Calculated properties

chalcopyrite zinc silicon arsenide by r2SCAN meta-GGA → volume 21 Å³ per atom
Ba2SiS4 (Pnma) by diffusion Monte Carlo on cohesion (with LDA's fixed nodes) → cohesive energy by diffusion Monte Carlo 4.801 eV per atom
Ta3WMo (C2/m, monoclinic) by r2SCAN meta-GGA → magnetic moment 0.0 μB per atom
pekovite (SrSi2B2O8) by HSE06 hybrid DFT → calculated least direct gap 7.46 eV
NiVO4 (C2/m, monoclinic) by r²SCAN+U → calculated least direct gap 1.10 eV
Cs2CoPd2Se4 (Fmmm, orthorhombic) by HSE06 hybrid DFT → calculated band gap 1.8 eV
Pb3In4O12 (P-1) by r²SCAN+rVV10 → density 8.64 g/cm³, energy above competing phases 5 meV/atom, cohesive energy 4.33 eV/atom
Mg2RuO4 (P4122, tetragonal) by r2SCAN meta-GGA (remark: the magnetic order is undecided) → magnetic moment 0.3 μB per atom